formula	theory	remark	thermochemical threshold at 0 K [eV]
gas-phase dissociative electron attachment e⁻ + Ta(vinyl)Cl4 → TaCl4⁻ + C2H3	PBE0-D3(BJ)//ωB97X-D3(BJ)	not checked against measurements; a ground state's spin is unsure	0.90